Computed values

With r²SCAN+D3(BJ)+SOC, we obtain for trigonal Sr7Ba2(10-11) surface (space group P-3m1) (10.5 Å thick film) (remark: doubtful: it includes the strain energy of another functional's geometry) a surface energy of 0.44 J/m².

Calculations on orthorhombic HfB(001) surface (space group Cmcm) (9.6 Å thick film) with PBEsol yield a surface energy of 2.99 J/m².

With HSE06, we obtain for half-Heusler PdMgSb(110) surface (6.6 Å thick film) (remark: doubtful: it includes the strain energy of another functional's geometry) a surface energy of 0.98 J/m².

Calculations on tetragonal Y2Sb(100) surface (space group I4/mmm) (6.6 Å thick film) with SevenNet-0 (machine-learned potential) yield a surface energy of 0.62 J/m².

Calculations on the (110) surface of MgAgCuIn (space group F-43m) (9.2 Å film) with HSE06 (remark: doubtful: it includes the strain energy of another functional's geometry) yield a surface energy of 0.79 J/m².

With MS-B86bl, we obtain for orthorhombic GaAg2Ca(100) surface (space group Pnma) (7.7 Å thick film) (remark: doubtful: it includes the strain energy of another functional's geometry) a surface energy of 0.87 J/m².

Calculations on the (110) surface of HfTiMnRh (space group P4mm) (4.4 Å film) with r²SCAN+SOC (remark: doubtful) yield a surface energy of 1.93 J/m².

Calculations on tetragonal Mo3Ge2Si4(101) surface (space group I4/mmm) (9.6 Å thick film) with SevenNet-0 (machine-learned potential) yield a surface energy of 1.22 J/m².

Calculations on monoclinic ZnCd2PbSe4(010) surface (space group Cm) (8.5 Å thick film) with LDA (remark: doubtful: it includes the strain energy of another functional's geometry) yield a surface energy of 0.27 J/m².

Calculations on monoclinic SnCsSb(010) surface (space group C2/m) (8.9 Å thick film) with PBEsol yield a surface energy of 0.32 J/m².

With rev-vdW-DF2, we obtain for hexagonal Mg2Si(10-10) surface (space group P-62m) (18.2 Å thick film) (remark: doubtful: it includes the strain energy of another functional's geometry) a surface energy of 0.99 J/m².

With HSE12s+SOC, we obtain for trigonal Al2YbGe2(0001) surface (space group P-3m1) (6.7 Å thick film) (remark: doubtful: it includes the strain energy of another functional's geometry) a surface energy of 0.84 J/m².